When Al3Ge (P63/mmc) is calculated with GGA-PBE, the formation energy is 0.11 eV/atom. We ran DFT-LDA on titanium on the antimony site in tetradymite-type Sb₂SeTe₂ (R3̄m, No. 166) (12.5% Ti-doped) (remark: doubtful: the moment doesn't fit the electron count, so bands are partly filled on this k-mesh) and found that its net spin moment of the cell is 0.837 μB and its largest spin moment on one atom is 0.763 μB. When a (112̄0)-oriented surface of 4H-zinc monosulfide (t_film = 7.6 Å) is calculated with GGA-PBEsol, the surface energy is 0.50 J/m2. We ran revTPSS on a neutral indium monovacancy (site 4 of 4) in ordered InP₀.₂₅As₀.₇₅ (R3m, No. 160) (supercell size: 32 atoms, reference: pure elements) (remark: doubtful: it includes the strain energy of another functional's geometry) and found that its formation energy is 3.04 eV.